Task: estimate the r2SCAN meta-GGA result for rhombohedral TlNaS2 (R-3m, rhombohedral).
Answer: formation energy -0.69 eV/atom

Q: What does r2SCAN+SOC give for rhombohedral InTi2S (R3m, rhombohedral)?
A: The formation energy is -0.90 eV/atom.

Task: estimate the GGA-PBEsol result for TiMnMo (Imma).
Answer: formation energy -0.11 eV/atom

Q: What does GGA-PBEsol give for NbPt2 (Cmcm)?
A: The formation energy is -0.70 eV/atom.

Q: What does GGA-PBEsol give for tetragonal ordered CuGa0.5Al0.5O2 (I-4, tetragonal)?
A: The formation energy is -1.54 eV/atom.

Q: What does r2SCAN+D3(BJ)-ATM+SOC give for monoclinic ordered In0.5Ga0.5S0.25Se0.75 (Cm, monoclinic)?
A: The formation energy is -0.68 eV/atom.

Q: What does r2SCAN meta-GGA give for rhombohedral Y4Ba3O9 (R3, rhombohedral)?
A: The formation energy is -3.47 eV/atom.

Task: estimate the HSE06 hybrid DFT result for Hf2NbSn (P4/mmm).
Answer: formation energy -0.30 eV/atom